DFT results

orthorhombic Ir₅Nb₃ [No. 38] by MACE-MPA-0 (machine-learned potential) → E_f -0.51 eV per atom
monoclinic CdMgSe₂ [No. 8] by DFT-PBEsol → E_f -0.89 eV per atom
monoclinic AlV [No. 8] by DFT (LDA) (remark: doubtful: it includes the strain energy of another functional's geometry) → E_f -0.18 eV per atom
orthorhombic AuYC₂ [No. 38] by MACE-MPA-0 (machine-learned potential) → E_f 0.09 eV per atom
Mg2Cd3SeTe4 [R3m] by DFT-r2SCAN → E_f -0.80 eV per atom
tetragonal AgCu₃Tl₄S₄ [No. 121] by r2SCAN+rVV10 → E_f -0.34 eV per atom
orthorhombic Be₂Na₂AsP [No. 74] by r2SCAN+D3(BJ)-ATM → E_f -0.55 eV per atom
tetragonal SnCaTe₂ [No. 123] by DFT-PBEsol → E_f -0.97 eV per atom
orthorhombic CuNiSc [No. 63] by PET-OMat-S (machine-learned potential) → E_f -0.38 eV per atom
triclinic Nb₃Ta₃Zr₂O₁₂ [No. 1] by DFT-r2SCAN → E_f -2.88 eV per atom
Zr3VO [Pm-3m] by RPA@r2SCAN → E_f -1.04 eV per atom
cubic Li₂AuHf [No. 216] by DFT-r2SCAN → E_f -0.19 eV per atom
rhombohedral Zn₄CdS₄Te [No. 160] by DFT-PBEsol → E_f -0.65 eV per atom
hexagonal Hf₃WS₈ [No. 187] by DFT (LDA) → E_f -1.32 eV per atom
cubic SrBaSi [No. 216] by RPA@r2SCAN → E_f -0.38 eV per atom
orthorhombic PbSiC [No. 44] by DFT-r2SCAN → E_f 0.92 eV per atom